Sn2SrBa3O8 [Amm2, orthorhombic] by HSE06 → Sr–neighbour distance averaged over the 9 closest atoms 2.805 Å
Ga2In2Sr3BaO10 [P1, triclinic] by PBEsol → Sr–neighbour distance averaged over the 9 closest atoms 2.784 Å